gaseous MePO3H2, name: methylphosphonic acid / binary-encounter-Bethe (BEB) theory on Hartree-Fock orbitals with an ωB97M-V threshold (remark: this method missed its lab check) / peak electron-impact total ionization cross section (TICS) 9.78 Å²
initially bare InP(110), after adsorbing 12.2 H per nm², reaction 1/2 H2(g) → H(surface), 1.47 nm² cell / r²SCAN+rVV10 (remark: this method missed its lab check on metals; a rebuilt layer, which a real surface needn't reach) / mean reaction energy between 10.9 nm⁻² and this coverage 0.37 eV
the product complex of the gas-phase silylation Rh(Me-amd)(CO)2 + SiH4 → Rh(SiH3)(CO)2 + HMe-amd, singlet; HMe-amd: N,N'-dimethylacetamidine, Me-amd: N,N'-dimethylacetamidinate / PBE0-D3(BJ)//ωB97X-D3(BJ) (remark: not checked against measurements) / relative enthalpy at 298 K (vs. separated reactants) -77.1 kJ mol⁻¹
water-induced Si–O bond scission in aqueous Si(OH)F$_2$-OSiH$_3$ (a molecular model of SiO$_2$), no further explicit waters, etchant at 1 mol/L, an alternative to the lowest path found, associative path / ωB97M-V/C-PCM//B3LYP-D4 (remark: this method missed its lab check; the vibrations don't confirm a saddle) / Gibbs free energy barrier at 25 °C (largest rise from the reactants or any preceding minimum) 120.5 kJ mol⁻¹
baddeleyite (ZrO$_2$), pair made of Al on the Zr site and Sc on the Zr site, charge -1, spin 1/2, about C1 symmetry, nucleus: Zr with 7 O at 2.06 to 2.31 Å, 4.01 Å from the atom with the most spin / HSE06 (remark: this charge is never the stable one) / e²qQ/h (⁹¹Zr) -36.7 MHz / η$_Q$ 0.68 / spin density integrated over the atom's Voronoi cell 0.000 electrons
the gas-phase protolysis Rh(EtCp)(CO)2 + HBr → RhBr(CO)2 + EtCpH, EtCpH: 1-ethylcyclopentadiene / PW6B95-D3(BJ)//ωB97X-D3(BJ) (remark: the same calculation in ωB97M-V missed its lab check on transition metals' reaction enthalpies) / enthalpy of reaction at 298 K 81.8 kJ mol⁻¹
bixbyite In$_2$O$_3$ in No. 206, N at an interstitial site, total magnetic moment 1 μB for q = +2 and 2 μB for q = +1 / r2SCAN (remark: from an extrapolated curve; such values missed their lab check) / E(q = +2, R$_{eq}$ of q = +1) − E(q = +2, R$_{eq}$ of q = +2) 2.37 eV / E(q = +1, R$_{eq}$ of q = +2) − E(q = +1, R$_{eq}$ of q = +1) 3.29 eV
a shorted capacitor of tetragonal (P4mm) PbZr0.5Ti0.5O3 (001) between Ir(001) electrodes, 16 cation planes thick, ending in (Zr,Ti)O2 below and PbO above, ordered alloy, fcc Ir strained to fit the film, abrupt single-domain model, polarized toward the top interface / r²SCAN+rVV10 (remark: the same calculation in HSE06 missed its lab check) / electron barrier height for polarization directed away from the interface 1.23 eV / electron Schottky barrier height with polarization pointing toward the interface 1.45 eV / hole barrier height for polarization directed away from the interface 1.57 eV / φ$_{Bp}$ at the interface where P points from the film into the electrode 1.35 eV
water-induced Si–O bond scission in aqueous Si(OH)$_2$F-OSi(OH)$_3$ (a molecular model of SiO$_2$), associative mechanism in pure water, 2 extra explicit H2O, alternative to the lowest-energy path found / PBE0-D3(BJ)/SMD//B3LYP-D4 (remark: this method missed its lab check) / Gibbs free energy barrier at 25 °C (largest rise from the reactants or any preceding minimum) 59.1 kJ mol⁻¹
a-HfO$_2$ on a-Al$_2$O$_3$, Al atom (bonded to 5 O at 1.71 to 2.10 Å; 3.3 Å from the defect's centre; 0.9 Å into the amorphous Al2O3 from the interface) at an O vacancy with added F (charge +1; 0.1 Å into the amorphous Al2O3 from the interface) in a stack / r²SCAN ΔSCF on HSE06 geometries (remark: atoms' shifts narrowly missed their lab check; one small model of the interface; includes a wider rearrangement of the stack; atoms move off their sites; the frozen core made Al's shifts 12% off in test molecules) / core-level shift (CLS) of Al 2p from its mean binding energy inside the pristine (defect-free) amorphous Al$_2$O$_3$ -0.39 eV
SiH$_4$* → SiH$_3$* + H* on I-precovered, Si-terminated tetragonal MoSi$_2$(112) (6.5 I/nm²), cell cross-section 1.24 nm^2 / harmonic transition-state theory on rev-vdW-DF2 (remark: this method missed its lab check on clean surfaces' barriers; the surface itself rearranges; the layer has a lower arrangement that the search missed) / log10 of the forward rate coefficient in s⁻¹ at 200 °C -1.4 / log10 of the forward rate coefficient in s⁻¹ at 300 °C 0.7 / log10 of the forward rate coefficient in s⁻¹ at 400 °C 2.3
bare bixbyite Sc$_2$O$_3$(111) surface, reaction Sc(CF3COO)* + CF3COOH(g) → Sc(CF3COO)2* + H* (on O) at a top Sc atom (originally bonded to 5 O), 1.67 nm^2 surface supercell / HSE06-D3(BJ)//r²SCAN+rVV10 (remark: not checked against measurements; a state may be metastable) / ligand-uptake reaction energy -1.40 eV
cubic Y2O3 in Ia-3, Hf on Y's site next to interstitial H, charge +1, spin 1/2, on the Y site with 6 O at a mean 2.28 Å, about C1 symmetry / PBEsol on HSE06 geometries (remark: this charge is never the stable one) / integrated spin density summed over all H sites 0.52 electrons / integrated spin density summed over all Hf sites 0.00 electrons / integrated spin density summed over all O sites 0.46 electrons / integrated spin density summed over all Y sites 0.02 electrons
the aqueous cleavage of the Si-O bond of Si(OSiH3)(CH3)2-OSiH3 (a cluster model of a low-k organosilicate) by HF with HCl, 3 further explicit waters, etchant at 1 mol/L, its parts already together, an alternative to the lowest path found, direct path with no adduct / ωB97M-V/SMD//B3LYP-D4 (remark: this method missed its lab check) / Gibbs free energy barrier at 25 °C (largest rise from the reactants or any preceding minimum) 77.5 kJ mol⁻¹
alpha-Al$_2$O$_3$ in No. 167, Mo on the Al site, total magnetic moment 2 μB for q = -1 and 1 μB for q = -2 / HSE06 (remark: such values missed their lab check) / spectral width of the emission at T = 0 K (h⁺ capture, initial q = -2) 0.70 eV
Cl interstitial in amorphous In-Ga-Zn-O (In:Ga:Zn = 3:2:1), where at net charge -1 it sits as a chloride ion forming 2.48 Å, 2.60 Å and 2.77 Å Cl–In bonds, electron chemical potential at the CBM, referred to (1/2)Cl$_2$ / HISS (remark: a learned potential made the glass; not checked against measurements; one site in one model) / E$_f$ (q = -1) -1.00 eV
C dangling bond backed by three Si near the nitrided SiO$_2$/4H-SiC interface on the polar faces, 0.9 Å into the 4H-SiC from interface 2, the C face, (000-1), of 4H-SiC against nitrided SiO2, total charge 0, reaction: C-H + H′2 → C-H′ + HH′ / HSE06 (remark: one path at one site in one model; this method missed its lab check) / relative energy of the initial configuration (zero: neutral passivated defect alone + gaseous H$_2$) 1.05 eV / ΔE$_{TS}$ relative to a lone neutral passivated DB and H$_2$ gas 3.59 eV / final-state energy E$_{FS}$ measured from the neutral passivated site and gas-phase H$_2$ at infinite separation 1.05 eV
Ni$_5$Al$_3$ with an amorphous structure, melt-quenched, ferromagnetic initial moments, static lattice, two-current model / r²SCAN + Kubo-Greenwood on PBEsol geometries (remark: the same calculation in PBEsol missed its lab check on glasses; spin mixing could raise it; this functional tends to overestimate metals' moments; a learned potential made the glass) / ρ$_0$ 90.9 μΩ-cm
w-AlN, Al-on-N antisite, total magnetic moment 1 μB for q = -1 and 0 μB for q = -2 / r2SCAN (remark: such values missed their lab check) / spectral width of the emission at T = 0 K (h⁺ capture, initial q = -2) 0.48 eV
otherwise clean GaP(110), reaction C2H5* + H* → C2H6(g) (recombinative desorption) at two bonded surface atoms (Ga-C2H5 and P-H), slab area 1.25 nm² per cell / r²SCAN+rVV10 (remark: not checked against measurements) / ΔE$_{rxn}$ (to separated products) 0.19 eV / reaction energy to the adsorbed products, before desorption -0.11 eV / E$_{des}$ of the gas-phase product 0.30 eV
single Cl atom on suspended graphene containing a double vacancy / r²SCAN+rVV10 (remark: r2SCAN+rVV10 missed the one such barrier measured; bonds of the sheet break open) / permeation barrier across the sheet relative to the landing site 1.43 eV / saddle-point energy for passage through the sheet relative to the isolated atom 0.03 eV / relative energy at the transition state for passing through the sheet (reference ½ Cl$_2$) 1.32 eV / relative energy of the penetration transition state, pristine-sheet adatom reference 0.92 eV
amorphous indium gallium zinc oxide with an atomic ratio of In:Ga:Zn = 3:1:1, Zn atom (neighbours O at 1.98, 2.02 and 2.05 Å; H at 1.63 Å; nearest metal Ga at 2.90 Å; 1.63 Å from the defect) at interstitial H (charge -1; as H on metal; nearest metals Zn at 1.6 Å, Ga at 1.8 Å, In at 3.1 Å, In at 3.3 Å and In at 3.3 Å) / r2SCAN (remark: not checked against measurements; a learned potential made the glass; usually not the lowest form at this charge; without the cell's charged background, about 0.2 eV higher per unit of positive charge; with the core hole its sign may differ) / Zn 1s binding energy shift in the initial-state approximation, relative to the Zn mean in the pristine film 0.39 eV / initial-state Zn 1s core-level binding energy shift relative to the same atom in the defect-free structure 0.61 eV
an extra N atom in amorphous TaC, mean over cells, without zero-point energy / RPBE on rescaled r²SCAN geometries (remark: not checked against measurements; the glass itself settled at a site, which makes this unsure; a cell of the glass isn't fully settled; a most stable site has a host atom moved to another place, and a lower one may have been missed; a site's energy may be too low, if the glass itself settled; a learned potential made the glass) / dissolution energy per atom from gaseous N$_2$ at the most stable site -1.32 eV
amorphous gallium zinc oxide with an atomic Ga:Zn ratio of 5:1, O atom (bonded to 3 Ga; 3.38 Å from the defect) at an O vacancy holding two H (charge +2; as one H on metal and a hydroxyl; the missing O was bonded to 3 Ga; nearest metals Ga at 1.9 Å, Ga at 2.0 Å, Ga at 2.1 Å, Zn at 3.0 Å and Ga at 3.1 Å) / LAK on r²SCAN geometries (remark: such values missed their lab check; a learned potential made the glass) / nuclear quadrupole coupling constant C_Q of ¹⁷O 5.43 MHz